LAK gives L10 CoNi (P4/mmm) (started as Cmmm) (remark: doubtful: it includes the strain energy of another functional's geometry) an energy relative to the P4/mmm structure of -0.25 meV/atom.

DFT (LDA) predicts that Ag7Cu (C2/m, #12) (remark: doubtful: it includes the strain energy of another functional's geometry) has an energy relative to the P4/mmm structure of 15.20 meV/atom.

hybrid DFT (HSE06) gives ordered AuCd0.5Zn0.5 (I4/mmm, #139) (remark: doubtful: it includes the strain energy of another functional's geometry) an energy relative to the P4/mmm structure of 49.68 meV/atom.

RPA@r²SCAN gives CrCo (Pnma) an energy relative to the P4/mmm structure of 28.86 meV/atom.

EAM (force field) gives FeAu (R-3m) an energy relative to the P4/mmm structure of 37.35 meV/atom.

DFT (PBEsol) gives LiBi (Pm-3m) (remark: doubtful) an energy relative to the P4/mmm structure of 3.89 meV/atom.